Within MACE-MPA-0 (machine-learned potential), neutral antisite niobium on the silicon sublattice (NbSi) in Nb5Fe4Si4 (I4/m) (26-atom cell, from the pure elements) is found to have a formation energy of 3.73 eV.
Within HSE06, a nickel-on-cobalt substitution (NiCo) in TaCo3 (P6_3/mmc) (1 in 18) is found to have a density of states within about 0.4 eV of the Fermi level of 0.493 states/eV per atom.